Simulation summary

P63mc ZnO(10-10) on Pmc21 AlGaN2(010) [wurtzite (10-10)] by r2SCAN+rVV10 with HSE06 band edges → valence band offset (ZnO relative to AlGaN₂) -0.410 eV, conduction band offset (ZnO relative to AlGaN₂) -2.28 eV
BiBrTe/PtTeSe vdW heterojunction by HSE06 with r2SCAN's spin-orbit shift → calculated band gap Eg of PtTeSe 1.13 eV, calculated band gap Eg of BiBrTe 1.41 eV
Ni3Sn-type ZrNi₃ by DFT (r2SCAN) → bulk elastic modulus 188 GPa
cubic CaS (100) with a cubic Ir (100) overlayer by r2SCAN+rVV10 → smallest cross-interface atomic separation 2.46 angstrom, interfacial dipole 2.73 eV
orthorhombic RuAs₂ (101) with a trigonal Te (10-10) overlayer by r2SCAN+rVV10 → work of separation per unit area 1.65 J/m^2, smallest cross-interface atomic separation 2.63 angstrom, interfacial dipole -0.254 eV
orthorhombic Bi₂Al₄O₉ (100) deposited on tetragonal CuInSe₂ (110) by r2SCAN+rVV10 with HSE06 band edges → valence band offset (Bi₂Al₄O₉ relative to CuInSe₂) -2.09 eV, conduction band offset (Bi₂Al₄O₉ relative to CuInSe₂) 1.03 eV
orthorhombic Ca₂SnO₄ (101) deposited on cubic CaF₂ (110), lattice match 2 by r2SCAN+rVV10 with HSE06 band edges → valence band offset (Ca₂SnO₄ relative to CaF₂) 2.81 eV, conduction band offset (Ca₂SnO₄ relative to CaF₂) -2.20 eV
RbScO₂ [P6₃/mmc] by DD-RSH-CAM with spin-orbit coupling → calculated DD-RSH-CAM Eg(min. direct) − Eg(fundamental) 0.52 eV
tetragonal CuGaSe₂ (101) deposited on rhombohedral SrCN₂ (01-12), lattice match 3 by r2SCAN+rVV10 with HSE06 band edges → valence band offset (CuGaSe₂ relative to SrCN₂) 0.560 eV, conduction band offset (CuGaSe₂ relative to SrCN₂) -2.48 eV
Pnma PtGe(101) on F-43m CuCl(110) by r2SCAN+rVV10 with HSE06 band edges (remark: this method failed a lab check: a barrier's change between two metals on one substrate) → n-type Schottky barrier height 1.36 eV, p-type Schottky barrier height 1.00 eV
monoclinic XeF₄ (10-2) deposited on cubic Ge (110) by r2SCAN+rVV10 with HSE06 band edges → valence band offset (XeF₄ relative to Ge) -2.83 eV, conduction band offset (XeF₄ relative to Ge) 1.15 eV
hexagonal Hf (10-10) with a cubic Mo (110) overlayer, lattice match 4 by r2SCAN+rVV10 → work of separation per unit area 4.77 J/m^2, smallest cross-interface atomic separation 2.68 angstrom, contact potential difference V_CPD 0.869 eV
cubic Mg₂Si (110) deposited on cubic BP (110) by r2SCAN+rVV10 with HSE06 band edges → valence band offset (Mg₂Si relative to BP) 0.511 eV, conduction band offset (Mg₂Si relative to BP) -0.901 eV
hexagonal WB₂ (0001) with a cubic Na (110) overlayer, lattice match 3 by r2SCAN+rVV10 → work of separation per unit area 1.90 J/m^2, smallest cross-interface atomic separation 2.58 angstrom, contact potential difference V_CPD -3.48 eV
rhombohedral Bi₂Se₃ (0001) with a rhombohedral Pt₂Te₃ (0001) overlayer by r2SCAN+rVV10 (remark: this method failed a lab check: work of separation) → work of separation per unit area 0.390 J/m^2
BaₓPb₁₋ₓTiO₃ (x = 0.5)/KTaO₃ heterojunction, strained to LaScO₃ (001) by a dielectric-dependent hybrid + spin-orbit coupling → valence band offset (Ba₀.₅Pb₀.₅TiO₃ relative to KTaO₃) 0.539 eV, calculated band gap Eg of Ba₀.₅Pb₀.₅TiO₃ 2.81 eV, calculated band gap Eg of KTaO₃ 3.65 eV
cubic RhSi (111)/tetragonal Bi₂O₂Se (112) interface by r2SCAN+rVV10 with HSE06 band edges (remark: this method failed a lab check: a barrier's change between two metals on one substrate) → n-type Schottky barrier height -0.672 eV, p-type Schottky barrier height 1.62 eV
orthorhombic PdSi (011)/tetragonal Cu₂ZnSnS₄ (100) interface by r2SCAN+rVV10 with HSE06 band edges (remark: this method failed a lab check: a barrier's change between two metals on one substrate) → n-type Schottky barrier height 0.541 eV, p-type Schottky barrier height 0.789 eV
FePd on amorphous ZrO2 by DFT (r2SCAN) (remark: a learned potential made the glass) → Φm of the separated electrode 4.62 eV, work per unit area to separate the interface without relaxation 1.17 J/m^2
Pt₃Au–a-ZrO₂ interface by DFT (r2SCAN) (remark: a learned potential made the glass; this method failed a lab check: effective work function on HfO₂) → eWF 5.01 eV
I4/mcm W2B(001) on F-43m AlP(100) by r2SCAN+rVV10 (remark: this method failed a lab check: work of separation) → work of separation per unit area 3.78 J/m^2
Ir (001)/rock salt-type BaO (001) interface by r2SCAN+rVV10 → film–substrate separation 2.21 angstrom
Ba₂Zn₃As₂O₂ [I4/mmm] by an estimate of the branch point (r2SCAN) → branch-point energy relative to the valence band maximum 0.36 eV
TiN(001) on BaO-ended BaZrO3(001) (cubic perovskite structure) by r2SCAN+rVV10 with HSE06 band edges → n-type Schottky barrier height 1.02 eV
cubic NdSb (100) with a tetragonal In (110) overlayer by r2SCAN+rVV10 → work of separation per unit area 0.839 J/m^2, smallest cross-interface atomic separation 3.02 angstrom, contact potential difference V_CPD 0.0651 eV
trigonal Tm₂O₂S (0001) deposited on cubic Si (100), lattice match 2 by r2SCAN+rVV10 with HSE06 band edges (remark: 4f levels left out) → valence band offset (Tm₂O₂S relative to Si) -2.31 eV, conduction band offset (Tm₂O₂S relative to Si) 0.711 eV
Amm2 KNbO3(010) on I4/mmm Bi2O2Te(103) by r2SCAN+rVV10 → work of separation per unit area 0.918 J/m^2, smallest cross-interface atomic separation 1.93 angstrom, interfacial dipole 0.206 eV
cubic BP (111)B deposited on rhombohedral B₆As (0001), lattice match 2 by r2SCAN+rVV10 with HSE06 band edges → valence band offset (BP relative to B₆As) 1.30 eV, conduction band offset (BP relative to B₆As) -0.141 eV
MgRe–a-Al₂O₃ interface by r2SCAN with HSE06 band edges (remark: a learned potential made the glass; doubtful) → p-type Schottky barrier height 4.92 eV
cubic ZrO₂ (110) with a monoclinic CuAl (11-2) overlayer by r2SCAN+rVV10 → smallest cross-interface atomic separation 1.81 angstrom, interfacial dipole 2.48 eV
ScOBr on InSe by r2SCAN+rVV10 with HSE06 band edges → conduction band offset (ScOBr relative to InSe) 0.798 eV
hexagonal BaTiSi₃O₉ (0001) deposited on hexagonal WSe₂ (0001) by r2SCAN+rVV10 with HSE06 band edges → valence band offset (BaTiSi₃O₉ relative to WSe₂) -2.85 eV, conduction band offset (BaTiSi₃O₉ relative to WSe₂) 0.798 eV